| compound | symmetry | case | method | remark | result |
|---|---|---|---|---|---|
| HfS8SnTi2 | C2/m | Sb atom occupying a S lattice site (next to 1 Hf and 2 Ti), site fraction 1/32 | r2SCAN+rVV10 | - | N(E) within ~0.4 eV of EF 0.316 states/eV per atom |
| Ag12Au4FeMn | P-1 | - | MACE-MPA-0 (machine-learned potential) | - | mean atomic volume 17.6 Å3/atom |
| Hf2Se6Sn | P-31m | sheet, 2 ML | TASK | - | ionisation energy 6.23 eV |
| As2Nb5P4Ta | Cm | neutral Nb vacancy (site 3 of 5), 36 atoms/cell | r2SCAN+D3(BJ) | - | N(E) within ~0.4 eV of EF 0.388 states/eV per atom |
| Be2Te3Zn | Cc | (010) slab, 18.3 Å thick film | r2SCAN meta-GGA | - | calculated bandgap 2.18 eV |
| Mg2Al2S2Se3 | P-3m1 | - | HSE06+D3 | - | mean atomic volume 22.0 Å3/atom |
| Ag9SrZn3 | C2/m | - | r2SCAN meta-GGA | - | length of lattice vector a 5.285 angstrom; lattice constant b 13.53 angstrom; lattice constant c 7.010 angstrom |
| K2MnHgCl6 | P-1 | (110) surface, 14.4 Å film | PET-OMat-S (machine-learned potential) | not the ground state | γ_surf -0.07 J/m² |
| HfSi6TaZr | P2 | Nb atom occupying a Ta lattice site, site fraction 1/4 | TM | doubtful: it includes the strain energy of another functional's geometry | substitution energy -0.20 eV |
| BrCaO | - | Cl atom occupying a Br lattice site in a sheet, site fraction 1/8 | HSE06 hybrid DFT | doubtful | CBM depth below vacuum 3.32 eV |
| BeCl3Cs | C2/m | - | HSE12 | - | CBM effective mass 0.42 m_e |
| AsIn5Sb4 | Cm | - | MACE-MPA-0+D3(BJ) (machine-learned potential) | - | Debye temperature ΘD from the average sound velocity 180.9 K |